Calculated properties

Compound; Symmetry; Theory; Result
tetragonal Sr2MoO5; I4mm; DFT-HSE06; calculated bandgap energy 4.80 eV
tetragonal WVPd4; P4/mmm; AM05; electronic density of states near the Fermi level (within about 0.2 eV) 0.915 states/eV per atom
K2Ga2O2TeS; Pmm2; DFT (LDA); electronic density of states near the Fermi level (within about 0.2 eV) 0.169 states/eV per atom
rhombohedral MgSmPd4In2; R-3m; PBEsol+SOC; magnetic moment per atom 0.70 Bohr magnetons per atom